Computed values

With r²SCAN+rVV10, we obtain for C20H28N2O10 (P-1, #2) an electron mass (at 15° from a) of 4.3 m_e and an electron mass (at 7° from [110]) of 7.5 m_e. With DFT (r2SCAN), we obtain for LiLu(CO3)2 (R-3, #148) an electron mass (in the ab plane) of 1.0 m_e and an electron mass (along c) of 1.4 m_e. Calculations on C8H22Br2Si3 (C2/c, #15) with r²SCAN+rVV10 yield an electron mass (along [101]) of 0.69 m_e, an electron mass (along b) of 1.8 m_e and an electron mass (at 20° from c) of 42 m_e. Calculations on VSbO4 (P2_1/c, #14) with DFT (r2SCAN) yield an electron mass (along c) of 3.0 m_e and an electron mass (along b) of 7.1 m_e. With r²SCAN+rVV10, we obtain for C13H8Cu2N3O4 (Cc, #9) an electron mass (along a) of 24 m_e. Calculations on Na4Ag2AsP (Amm2) with DFT (r2SCAN) yield an electron mass (along a) of 0.13 m_e, an electron mass (along b) of 0.70 m_e and an electron mass (along c) of 0.95 m_e. Calculations on La2NHTe (I-4m2, #119) with DFT (r2SCAN) yield an electron mass (in the ab plane) of 0.51 m_e and an electron mass (along c) of 0.76 m_e. Calculations on Bi2MgHfO6 (P2_1/c, #14) with DFT (r2SCAN) yield an electron mass (at 10° from the normal to the bc plane) of 0.46 m_e, an electron mass (at 10° from c) of 0.73 m_e and an electron mass (along b) of 1.5 m_e. With DFT (r2SCAN), we obtain for AcCuOsO6 (P1, #1) an electron mass (at 12° from a) of 2.0 m_e and an electron mass (at 14° from the normal to the ab plane) of 4.6 m_e. With r²SCAN+rVV10, we obtain for C12H4B2Br2Cl4 (C2/c, #15) an electron mass (along b) of 2.8 m_e and an electron mass (along c) of 10 m_e. Calculations on CsLuS2 (R-3m, #166) with r²SCAN+rVV10 yield an electron mass (in the ab plane) of 0.41 m_e and an electron mass (along c) of 0.54 m_e. Calculations on CsKEu2Sb2 (P4mm, #99) with r²SCAN+rVV10 yield an electron mass (in the ab plane) of 0.78 m_e and an electron mass (along c) of 0.71 m_e.